| Compound | Case | Method | Remark | Result |
|---|---|---|---|---|
| amorphous MoO3 with 4.1 OH per nm² (a model of molybdenum's native oxide) | reaction O-H* + Mo(NMe2)4 → O-Mo(NMe2)3* + HNMe2 (Mo(NMe2)4 = tetrakis(dimethylamido)molybdenum), 1.46 nm² cell, gas at 10 Pa | transition-state theory on r2SCAN+rVV10 | this method missed its lab check on sticking probabilities; a higher saddle may lie on the way; a structure isn't fully relaxed; an unconfirmed saddle; one patch of a glass that a learned potential made | kB T² d ln k/dT for the reaction from the adsorbed state at 250 °C 0.98 eV; log10 of the forward prefactor in s⁻¹ at 250 °C, with the adsorbed state as the initial state 11.8; log10 of the first-order rate constant for reaction of the adsorbed species, in s⁻¹, at 250 °C 2.4; log10 γ (γ = reaction probability per collision) at 250 °C 0.0 |
| a-Al2O3 with an OH site density of 7.2 sites/nm² | reaction O-H* + MoO2Br2 → O-MoO2Br* + HBr at a full inhibitor layer of acetic acid (bound by AcOH + OH* → C2H3O2* + H2O; 5.4 per nm²), 1.11 nm² periodic slab, gas held at 10 Pa | transition-state theory on r2SCAN+rVV10 | not checked against measurements; one patch of a glass that a learned potential made; the reference layer relaxed to a lower form; the slab has a lower form; with estimated vibrations | kB T² d ln k/dT for the reaction from the adsorbed state at 400 °C 1.78 eV; log10 of the forward prefactor in s⁻¹ at 400 °C, with the adsorbed state as the initial state 13.2; log10 of the first-order rate constant for reaction of the adsorbed species, in s⁻¹, at 400 °C -0.1; log10 γ (γ = reaction probability per collision) at 400 °C -10.7 |
| clean TiN (100) facet | reaction Ru(dmbd)(CO)3 → Ru(dmbd)(CO)2* + CO* (Ru(dmbd)(CO)3 = tricarbonyl(2,3-dimethylbutadiene)ruthenium) at a full inhibitor layer of butanal (bound by butanal → C4H7O* + ½ H2; 5.6 per nm²), less one molecule per cell,, 1.78 nm² periodic slab, gas held at 10 Pa | transition-state theory on rev-vdW-DF2//r2SCAN+rVV10 | not checked against measurements; a higher saddle may lie on the way; a spectator ligand has slipped on or left its metal; from a constrained structure, not a true saddle; its electronic state is in doubt; with estimated vibrations | kB T² d ln k/dT for the reaction from the adsorbed state at 250 °C 2.20 eV; log10 of the first-order rate constant for reaction of the adsorbed species, in s⁻¹, at 250 °C -9.4; log10 of the site-normalized forward reaction rate in s⁻¹ at 250 °C, treating the reaction as irreversible -20.4 |
| clean Cu(111) | reaction PhSH → SPh* + H* (by S-H scission; PhSH = benzenethiol), 0.88 nm² periodic slab, gas held at 10 Pa | transition-state theory on r2SCAN+rVV10 | this method missed its lab check on sticking probabilities | kB T² d ln k/dT for the reaction from the adsorbed state at 250 °C 0.18 eV; log10 of the forward prefactor in s⁻¹ at 250 °C, with the adsorbed state as the initial state 12.9; log10 of the first-order rate constant for reaction of the adsorbed species, in s⁻¹, at 250 °C 11.1; log10 of the back-reaction rate constant in s⁻¹ at 250 °C 2.1; log10 γ (γ = reaction probability per collision) at 250 °C 0.0 |
| clean Mo(110) | reaction HCOOH → CHO2* + H* (by C-H scission), 1.12 nm² periodic slab, gas held at 10 Pa | transition-state theory on optB88-vdW//r2SCAN+rVV10 | r2SCAN+rVV10 missed its lab check on sticking probabilities | kB T² d ln k/dT for the reaction from the adsorbed state at 250 °C 0.39 eV; log10 of the first-order rate constant for reaction of the adsorbed species, in s⁻¹, at 250 °C 9.9; log10 of the back-reaction rate constant in s⁻¹ at 250 °C 4.9; log10 γ (γ = reaction probability per collision) at 250 °C 0.0 |
| a-SiO2 with an OH site density of 4.1 sites/nm² | reaction O-H* + Hf(NMe2)4 → O-Hf(NMe2)3* + HNMe2 (Hf(NMe2)4 = tetrakis(dimethylamido)hafnium) at a full inhibitor layer of HCOOH (bound by HCOOH + OH* → CHO2* + H2O; 4.1 per nm²), less one molecule per cell,, 1.45 nm² periodic slab, gas held at 10 Pa | transition-state theory on ωB97M-V//r2SCAN+rVV10 | not checked against measurements; from a constrained structure, not a true saddle; one patch of a glass that a learned potential made; the slab has a lower form; with estimated vibrations | kB T² d ln k/dT for the reaction from the adsorbed state at 250 °C 0.15 eV; log10 of the first-order rate constant for reaction of the adsorbed species, in s⁻¹, at 250 °C 11.7; log10 of the back-reaction rate constant in s⁻¹ at 250 °C 0.3; log10 γ (γ = reaction probability per collision) at 250 °C -0.5 |
| amorphous HfO2 with 6.7 OH per nm² | reaction O-H* + Hf(OtBu)4 → O-Hf(OtBu)3* + tBuOH (Hf(OtBu)4 = tetrakis(tert-butoxo)hafnium) at a full inhibitor layer of (dimethylamino)trimethylsilane (bound by SiMe3(NMe2) + H* → SiC3H9* + C2H7N; 2.5 per nm²), 1.19 nm² cell, gas at 10 Pa | transition-state theory on rev-vdW-DF2//r2SCAN+rVV10 | not checked against measurements; a surface atom is drawn up, over an unknown barrier; crowded by its periodic images; from a constrained structure, not a true saddle; one patch of a glass that a learned potential made; the top may be a constrained point on the way into the layer; with estimated vibrations | kB T² d ln k/dT for the reaction from the adsorbed state at 250 °C 1.39 eV; log10 of the first-order rate constant for reaction of the adsorbed species, in s⁻¹, at 250 °C -4.7 |
| bare Pt(111) | reaction [C4H9S]* + MoO2Cl2 → Cl* + [C4H9S]MoO2Cl at a full inhibitor layer of butanethiol (bound by BuSH → C4H9S* + ½ H2; 5.4 per nm²), 1.67 nm² cell, gas at 10 Pa | transition-state theory on r2SCAN+rVV10 | not checked against measurements; from a constrained structure, not a true saddle; the top may be a constrained point on the way into the layer; with estimated vibrations | kB T² d ln k/dT for the reaction from the adsorbed state at 400 °C 1.64 eV; log10 of the forward prefactor in s⁻¹ at 400 °C, with the adsorbed state as the initial state 12.2; log10 of the first-order rate constant for reaction of the adsorbed species, in s⁻¹, at 400 °C -0.1; log10 γ (γ = reaction probability per collision) at 400 °C -13.2 |
| wurtzite CoO(0001) with 5.7 bridging OH per nm² (a model of cobalt's native oxide) | reaction RuCp2 → C10H9Ru* + H* (by C-H scission, and then H2O leaves to the gas, taking the surface's OH with it; RuCp2 = bis(cyclopentadienyl)ruthenium), 1.40 nm² cell, gas at 10 Pa | transition-state theory on optB88-vdW//r2SCAN+rVV10 | r2SCAN+rVV10 missed its lab check on sticking probabilities; a higher saddle may lie on the way; an unconfirmed saddle; from a constrained structure, not a true saddle; this method nearly closes the oxide's gap | kB T² d ln k/dT for the reaction from the adsorbed state at 250 °C 0.62 eV; log10 of the first-order rate constant for reaction of the adsorbed species, in s⁻¹, at 250 °C 6.7; log10 of the back-reaction rate constant in s⁻¹ at 250 °C 8.9; log10 γ (γ = reaction probability per collision) at 250 °C -3.4 |
| NH2/H-terminated Si(100)-(2×1) (one of each per dimer, all NH2 on the same side of the dimer row) | reaction NH2* + aniline → NHPh* + NH3, 1.18 nm² periodic slab, gas held at 10 Pa | transition-state theory on optB88-vdW//r2SCAN+rVV10 | r2SCAN+rVV10 missed its lab check on sticking probabilities; with estimated vibrations | kB T² d ln k/dT for the reaction from the adsorbed state at 250 °C 1.35 eV; log10 of the first-order rate constant for reaction of the adsorbed species, in s⁻¹, at 250 °C -1.6; log10 of the back-reaction rate constant in s⁻¹ at 250 °C 0.2; log10 γ (γ = reaction probability per collision) at 250 °C -12.2 |
| bare WC(0001), ending in W | reaction SiMe3(NMe2) → C5H14NSi* + H* (by C-H scission; SiMe3(NMe2) = (dimethylamino)trimethylsilane), 0.88 nm² periodic slab, gas held at 10 Pa | transition-state theory on optB88-vdW//r2SCAN+rVV10 | r2SCAN+rVV10 missed its lab check on sticking probabilities; a lower, reacted state exists | kB T² d ln k/dT for the reaction from the adsorbed state at 250 °C 0.28 eV; log10 of the first-order rate constant for reaction of the adsorbed species, in s⁻¹, at 250 °C 9.1; log10 of the back-reaction rate constant in s⁻¹ at 250 °C -4.0; log10 γ (γ = reaction probability per collision) at 250 °C -0.1 |
| 4H-SiC(0001) with each outermost Si atom capped by a single OH | reaction O-H* + MoO2Cl2 → O-MoO2Cl* + HCl, 0.98 nm² periodic slab, gas held at 10 Pa | transition-state theory on rev-vdW-DF2//r2SCAN+rVV10 | this method missed its lab check on sticking probabilities; a higher saddle may lie on the way; a lower path may exist; on the hexagonally stacked one of this polytype's two terraces | kB T² d ln k/dT for the reaction from the adsorbed state at 250 °C 0.61 eV; log10 of the first-order rate constant for reaction of the adsorbed species, in s⁻¹, at 250 °C 4.4; log10 of the back-reaction rate constant in s⁻¹ at 250 °C 2.4; log10 γ (γ = reaction probability per collision) at 250 °C -9.8 |